Computed values

Compound	Symmetry	Method	Remark	ΔHf [eV/atom]
AgIn₆Sb	#123	r²SCAN	-	0.1
Cu₂MgSSe₃Si	#8	r²SCAN	-	-0.7
Al₄B₃P₇	#44	GGA-PBEsol	-	-0.3
Mg₃OSe₂	#71	DFT-LDA	doubtful: it includes the strain energy of another functional's geometry	-1.6
Cr₅Rh	#123	GGA-PBEsol	doubtful	0.1
NiSnBiSb	Pm	mBEEF	doubtful: it includes the strain energy of another functional's geometry	0.2
Sn2HgSeTe2	Imm2	r²SCAN	-	-0.2
HfS₂Se₄Ti₂	#156	DFT-LDA	doubtful: it includes the strain energy of another functional's geometry	-1.3
AsGa₂O₇PSr	#146	GGA-PBEsol	-	-2.0
Pb3HgSe2Te2	R-3m	DFT-LDA	doubtful: it includes the strain energy of another functional's geometry	-0.4
CsGeS₃	#2	GGA-PBEsol	-	-0.7
Ga₄MgO₈Zn	#38	MACE-MPA-0+D3(BJ) (machine-learned potential)	-	-2.1
F₆NO₂Pd	#65	SevenNet-0 (machine-learned potential)	doubtful: it includes the strain energy of another functional's geometry	-0.8
Au₃NbTe₄	#46	revTPSS	doubtful: it includes the strain energy of another functional's geometry	0.0
Cu₂MgNb	#225	PET-OMat-S (machine-learned potential)	-	0.1
ScGaAlN3	P3m1	MACE-MPA-0+D3(BJ) (machine-learned potential)	-	-1.2